Simulation summary

O/Ru(1 ML)/Cu/Ag(111) (ε = -3.5%)
functional: the mean of r²SCAN and BEEF-vdW
O adsorption energy at 1/4 ML coverage: -3.52 eV
ΔE_ads(O, 1/4 → 1/2 ML): -3.23 eV
differential adsorption energy of oxygen on going from 1/2 to 1 monolayer: -2.31 eV
Δφ(θ = 1/4 ML): 0.034 eV
O–surface stretching frequency at 1/4 ML: 461 cm-1
energy of interchanging the first and second layers of the O-covered surface: 0.65 eV/atom

a Σ5(310) grain boundary in Cu with S in hole 1, in a 2-fold cell
functional: PET-MAD (a learned potential)
average segregation energy per defect: -0.516 eV
GB energy: 0.745 J m⁻²
volume expansion per unit boundary area: 0.566 angstrom

O/Be(1 ML)/Cu/Be(0001) system subjected to +6.7% strain
functional: r²SCAN (our DFT code, free layers: 2, layers: 4)
O adsorption energy at 1/4 ML coverage: -4.88 eV
ΔE_ads(O, 1/4 → 1/2 ML): -4.98 eV

Σ9(221) boundary in copper with its crowded atomic site left vacant
functional: PET-MAD (a learned potential)
average segregation energy per defect: -1.19 eV
GB energy: 0.873 J m⁻²
volume expansion per unit boundary area: 0.251 angstrom

(10-13) grain boundary in Ru with O in hole 1 and its roomy atom taken out and O for its tight atom
functional: PET-MAD (a learned potential)
average segregation energy per defect: -1.27 eV
GB energy: -0.495 J m⁻²
volume expansion per unit boundary area: 2.07 angstrom

a Σ3(111) grain boundary in W with Si for its roomy atom
functional: LDA (CP2K, on a learned potential's structure)
grain boundary specific resistivity: 1.780 fΩ m²

P-on-Si defect in atomic layer 3 (site 1, next to 4 Si atoms) of the Si/amorphous Ti0.33Si0.67 junction, sample 4
functional: r2SCAN
change in volume relative to the undoped structure: -3.43 Å3
energy retained once the dopant has been removed: 5e-05 eV
magnitude of the residual volume change after removing the dopant: 0.24 Å3

oxygen adlayer on a Pt(111) slab strained by -0.5%
functional: PET-MAD (a learned potential)
O adsorption energy at 1/4 ML coverage: -2.07 eV
ΔE_ads(O, 1/4 → 1/2 ML): -1.36 eV
differential adsorption energy of oxygen on going from 1/2 to 1 monolayer: -0.157 eV
O–surface stretching frequency at 1/4 ML: 457 cm-1

Σ5(210) boundary in Ir with co-segregated H (interstitial position 2) and Cl (open substitutional position)
functional: PET-MAD (a learned potential)
average segregation energy per defect: -1.69 eV
volume expansion per unit boundary area: 3.16 angstrom

interfacial B jump along Si(III)-O-Si(III) in Si(110)/SiO2 with a charge of +1 (structure E, across site 21, bridge angle 139°)
functional: PET-MAD (a learned potential)
formation energy E_f with respect to the atom in crystalline silicon and a host of the same charge: 2.50 eV
energy change ΔE of the diffusion jump: 0.124 eV

Se for Si in the film (site 2, with 4 Ti, 2 Ge and 1 Si as neighbours) at a contact of amorphous Ti0.50(Si,Ge)0.50 on Si0.5Ge0.5, sample 21
functional: r²SCAN (VASP, relaxed)
segregation energy E_seg from the bulk: -3.16 eV
electron barrier height shift: 0.200 eV
change in volume relative to the undoped structure: 3.88 Å3

surface oxygen on a monolayer Pd film on Au(111) after 3 × 10⁻⁶ Torr·s of O2 at 350 K
functional: the mean of r²SCAN and BEEF-vdW
adsorption energy of the last O atoms added: -1.39 eV
average O adsorption energy: -1.35 eV